{"formula": "Eu₃IrO₇", "sg": "Cmcm, orthorhombic", "xc": "DFT (r2SCAN)", "states at the Fermi level [per eV per atom]": 0.59}